Calculated properties

Calculations on a neutral Si vacancy (next to 4 C) in Si4C3Sn (R3m) (32-atom cell) with MVS yield a density of states within about 0.4 eV of the Fermi energy of 0.193 states/eV per atom.
Calculations on AgAuTa2S6 (C2/m, no. 12) with MACE-MPA-0 (machine-learned potential) yield a V/N of 19.0 A^3/atom.